DFT results

compound	space group	case	functional	remark	result	experiment
RbF	Fm-3m	-	DFT (PBEsol)	doubtful: it includes the strain energy of another functional's geometry	E_f -2.86 eV per atom	formation enthalpy -132.8 kcal/mol (298 K)
K₄Ag₂SbBi	Amm2	-	PET-MAD-S 1.6 (machine-learned potential)	-	bulk elastic modulus 17 GPa	-
Ga₂AlN₃	Imm2	substitutional tin impurity at the gallium site (Sn_{Ga}), x_Sn = 25%	r2SCAN meta-GGA	-	lattice constant a 3.200 Å; lattice parameter b 9.740 Å; lattice parameter c 4.551 Å; average bond length at the dopant site (4 nearest neighbors) 2.134 Å; per-atom volume change ΔV/V0 6.961 %	-
SiC	I4/mmm	substitutional nitrogen impurity at the carbon site (N_{C}), biaxial ε∥ = +2% on (001), doping level 1/16	DFT-LDA	doubtful	electronic DOS in a window of about ±0.4 eV centered on the Fermi energy 0.076 states/eV per atom	-
Ge₃Si₃N₈	P31c	neutral silicon-site vacancy (V_{Si}), cell size N_atoms = 28	r2SCAN meta-GGA	-	net spin magnetization integrated over the cell 4 μ_B	-
InAl2GaO6	R3	-	DFT (PBEsol)	-	E_f -2.43 eV per atom	-
PbSnSTe	R3m	(11-20) facet, thickness t = 6.5 Å	SevenNet-l3i5 (machine-learned potential)	-	surface energy per unit area 0.34 J/m²	-
TiW	Cmmm	-	DFT (PBE)	doubtful: it includes the strain energy of another functional's geometry	E_f 0.01 eV per atom	-